HSE06 run on tetragonal Al3AgP2Se2 (No. 115), lattice parameters set to AgAl3As2Se2 values finished: electron effective mass = 0.42 electron masses
PBEsol run on SbIn3O6 (P21/m) (remark: doubtful: it relaxed to a cell whose proportions differ from the given one's by over 8%) finished: electron effective mass = 0.50 electron masses
PBEsol run on okayamalite (Ca2B2SiO7) finished: electron effective mass = 0.56 electron masses
r2SCAN run on Pb2CdBeTe4 (P3m1) finished: electron effective mass = 0.58 electron masses
r2SCAN+D3(BJ) run on trigonal TiP2O6F2 (No. 147) (remark: doubtful) finished: electron effective mass = 2.44 electron masses
rVV10 run on monoclinic C6H4Br2O2S (No. 7), biaxially strained by +2% in the (001) plane finished: electron effective mass = 0.92 electron masses
r2SCAN run on tetragonal La4Ac2O8IBr (No. 139) finished: electron effective mass = 1.55 electron masses
revTPSS run on orthorhombic PtPd2Sc3Li3Si3 (No. 44) finished: electron effective mass = 1.00 electron masses
PBEsol run on RbKCdTe (F-43m) finished: electron effective mass = 0.35 electron masses
PBEsol run on cubic WHfAg2O6 (No. 225) finished: electron effective mass = 0.33 electron masses
PBEsol run on monoclinic HfBa2Se4 (No. 11), [100]–[010] shear strain: +2.25% finished: electron effective mass = 0.63 electron masses
r2SCAN run on monoclinic SnMg3SrN4 (No. 8) finished: electron effective mass = 0.21 electron masses